DFT results

wurtzite AlN (P63mc), Li on Al's site next to Ti on Al's site, charge 0, spin 1/2, about Cs symmetry, nucleus: N with 3 Al at 1.82 to 1.84 Å and 1 Li at 1.94 Å, 3.33 Å from the atom with the most spin, mean of 2 alike | PBEsol on HSE06 geometries (remark: the sign means little, as η is near 1) | quadrupolar coupling constant CQ for nitrogen-14: -0.37 MHz